compound  symmetry  system  method  mean screening shift of Rh 3d5/2 [eV]
cubic CaRh  No. 221  element: Rh  r2SCAN meta-GGA  0.31